Simulation summary

Q: What does r2SCAN give for KSr2AsO (P4/mmm)?
A: The hole effective mass mh* harmonically averaged over directions is 0.339 m_e.

Task: estimate the HSE06 result for CsLiMnTe2 (I-4m2) (under biaxial strain of -0.8% in the (001) plane) (remark: not the ground state).
Answer: highest spin magnetic moment among all atomic sites 4.643 μ_B, elastic strain energy 0.574 meV per atom and half-trace of the in-plane stress tensor (compression negative) -0.345 GPa

Task: estimate the GFN1-xTB (tight binding) result for ordered Ta0.25Nb0.75S2 (C2/m).
Answer: lowest zone-center optical phonon frequency (negative if imaginary) -41.88 cm⁻¹

Q: What does MACE-MPA-0 (machine-learned potential) give for Cd2Hg5Te7 (R3m)?
A: The GH is 13.67 GPa, the polycrystalline Young's modulus (Hill) is 36.41 GPa, the elastic stiffness coefficient c11 is 59.37 GPa, the elastic stiffness coefficient c12 is 27.31 GPa, the elastic stiffness coefficient c13 is 22.48 GPa and the elastic stiffness coefficient c33 is 61.93 GPa.